Simulation summary

Q: What does vdW-DF2 give for W3S2 (I4/mmm)?
A: The density of states within about 0.2 eV of the Fermi energy is 0.884 states/eV per atom.

Task: estimate the DFT-r2SCAN result for Sc5AsTe4 (Immm).
Answer: density of states within about 0.2 eV of the Fermi energy 0.706 states/eV per atom

Q: What does DFT-PBEsol give for ReNiZn4Cd2 (P4/mmm)?
A: The density of states within about 0.2 eV of the Fermi energy is 0.411 states/eV per atom.

Q: What does r2SCAN+SOC give for Ag7Cd (Fmmm) (keeping the Ag7In lattice)?
A: The density of states within about 0.2 eV of the Fermi energy is 0.256 states/eV per atom.

Q: What does DFT-PBEsol give for Co3Ni7 (Amm2)?
A: The density of states within about 0.2 eV of the Fermi energy is 1.280 states/eV per atom, the spin polarization near E_F is -75.60 % and the maximum atom-resolved spin moment is 1.687 μ_B.

Task: estimate the DFT (LDA) result for Tl2Sc2As2O (I4/mmm) (keeping the K2Sc2As2O lattice).
Answer: density of states within about 0.2 eV of the Fermi energy 0.195 states/eV per atom

Task: estimate the MGGAC result for MnCr4Al (F-43m).
Answer: density of states within about 0.2 eV of the Fermi energy 0.750 states/eV per atom, spin polarization near E_F 26.03 % and maximum atom-resolved spin moment 3.281 μ_B

Q: What does DFT-r2SCAN give for Ir7Ge (Fm-3m)?
A: The density of states within about 0.2 eV of the Fermi energy is 0.680 states/eV per atom.